{"formula": "reaction Ru(cymene)(tmm)(g) + 28 N2O(g) → Ru(s) + 14 CO2(g) + 10 H2(g) + 28 N2(g)", "case": "cymene: p-cymene, tmm: trimethylenemethane", "xc": "CCSD(T) with measured sublimation enthalpies", "reaction enthalpy ΔH at T = 298 K [eV]": -83.42}
{"formula": "a-InGaZnO (In:Ga:Zn = 2:1:1)", "case": "O atom (bonded to 2 Ga and 1 Zn; to 2 In, 1 Ga and 1 Zn without the defect; 3.60 Å from the defect) at an O vacancy holding one H (charge -1; as H on metal; the missing O was bonded to 2 In and 1 Ga; nearest metals In at 1.9 Å, Ga at 2.1 Å, In at 2.3 Å, Zn at 2.7 Å and Zn at 3.2 Å)", "xc": "HSE06 on r²SCAN geometries", "remark": "such values missed their lab check; a learned potential made the glass; it may ionize in a larger cell; metals trap two of the electrons, and in HSE06 such forms are almost never as stable as charge +1; the sign means little, as η is near 1", "electric quadrupole coupling constant C_Q of the O-17 nucleus [MHz]": 4.06}
{"formula": "a-GaZnO (Ga:Zn = 5:1)", "case": "Ga atom (neighbours O at 1.79, 1.84, 1.87 and 1.87 Å; nearest metal Zn at 3.02 Å; 4.48 Å from the defect) at an O vacancy (charge +1; the missing O was bonded to 3 Ga; nearest metals Ga at 1.6 Å, Ga at 2.3 Å, Ga at 2.5 Å, Ga at 2.9 Å and Ga at 3.3 Å)", "xc": "r2SCAN", "remark": "not checked against measurements; a learned potential made the glass; it may ionize in a larger cell; this method's Ga and In couplings were 30 to 70% too small in two measured radicals; the isotropic part lacks core polarization; this form is never the stable one in HSE06", "⁶⁹Ga isotropic hyperfine coupling constant [MHz]": 97.0, "smallest-magnitude principal value of the ⁶⁹Ga hyperfine tensor [MHz]": 95.0, "intermediate-magnitude principal component of the gallium-69 hyperfine interaction [MHz]": 95.0, "⁶⁹Ga hyperfine principal value (largest in magnitude) [MHz]": 102}
{"formula": "an extra La atom in amorphous Ru50Ta50", "case": "relaxed from the largest voids, mean over sites", "xc": "RPBE on r²SCAN geometries", "remark": "the same calculation in r2SCAN missed its lab check; a learned potential made the glass; other atoms move most in some hops; single hops understate the barrier to diffusion", "lowest single-hop migration barrier [eV]": 1.77}